DFT results

With r2SCAN meta-GGA, we obtain for Zr2Mn3Ni (R-3m) a L* (CIELAB colour) of 79, a CIELAB a* of -2, a CIELAB yellow-blue coordinate b* of 3 and a C* value in CIELAB color space of 4.

With r2SCAN meta-GGA, we obtain for Rh2GaAl (P4/mmm) a L* (CIELAB colour) of 71, a CIELAB a* of 3, a CIELAB yellow-blue coordinate b* of -2 and a C* value in CIELAB color space of 4.

Calculations on SrNiAl4 (Pmma) with r2SCAN meta-GGA yield a L* (CIELAB colour) of 81, a CIELAB a* of 1, a CIELAB yellow-blue coordinate b* of -2 and a C* value in CIELAB color space of 2.

With r2SCAN meta-GGA, we obtain for Fe2Sc3B2N3 (No. 139) a L* (CIELAB colour) of 71, a CIELAB a* of -4, a CIELAB yellow-blue coordinate b* of 0.00 and a C* value in CIELAB color space of 4.

Calculations on NiRh4Zn2Ge (P4/mmm) with r2SCAN meta-GGA yield a L* (CIELAB colour) of 80, a CIELAB a* of 0.00, a CIELAB yellow-blue coordinate b* of 2 and a C* value in CIELAB color space of 2.

Calculations on CuCr4GeS8 (F-43m) with r2SCAN meta-GGA yield a L* (CIELAB colour) of 67, a CIELAB a* of -7, a CIELAB yellow-blue coordinate b* of 3 and a C* value in CIELAB color space of 8.

With r2SCAN meta-GGA, we obtain for Sc5Pt4Si6 (No. 71) a L* (CIELAB colour) of 75, a CIELAB a* of 0.00, a CIELAB yellow-blue coordinate b* of 0.00 and a C* value in CIELAB color space of 0.00.

With r2SCAN meta-GGA, we obtain for ScAgGa (P63/mmc) a L* (CIELAB colour) of 75, a CIELAB a* of 6, a CIELAB yellow-blue coordinate b* of 8 and a C* value in CIELAB color space of 10.

With r2SCAN meta-GGA, we obtain for Mg3Ag6Ga2 (C2/m) a L* (CIELAB colour) of 88, a CIELAB a* of 0.00, a CIELAB yellow-blue coordinate b* of -1 and a C* value in CIELAB color space of 1.

With r2SCAN meta-GGA, we obtain for CaCu5-type EuCu5 a L* (CIELAB colour) of 82, a CIELAB a* of 1, a CIELAB yellow-blue coordinate b* of 5 and a C* value in CIELAB color space of 5.

With r2SCAN meta-GGA, we obtain for CaPd5 (No. 191) a L* (CIELAB colour) of 83, a CIELAB a* of 0.00, a CIELAB yellow-blue coordinate b* of 5 and a C* value in CIELAB color space of 5.

With r2SCAN meta-GGA, we obtain for Ni4Al (No. 87) a L* (CIELAB colour) of 84, a CIELAB a* of 0.00, a CIELAB yellow-blue coordinate b* of 2 and a C* value in CIELAB color space of 2.

With r2SCAN meta-GGA, we obtain for Sr2Rh4ZnGa3 (No. 115) a L* (CIELAB colour) of 81, a CIELAB a* of 0.00, a CIELAB yellow-blue coordinate b* of 4 and a C* value in CIELAB color space of 4.

Calculations on K2CuTe2 (No. 12) with r²SCAN+rVV10 yield a L* (CIELAB colour) of 36, a CIELAB a* of 26, a CIELAB yellow-blue coordinate b* of -10 and a C* value in CIELAB color space of 28.

With r2SCAN meta-GGA, we obtain for Ca2Pd3InGe4 (No. 115) a L* (CIELAB colour) of 75, a CIELAB a* of 7, a CIELAB yellow-blue coordinate b* of 13 and a C* value in CIELAB color space of 15.

With r²SCAN+rVV10, we obtain for ZrSbS4 (No. 12) a L* (CIELAB colour) of 65, a CIELAB a* of -8, a CIELAB yellow-blue coordinate b* of 13 and a C* value in CIELAB color space of 16.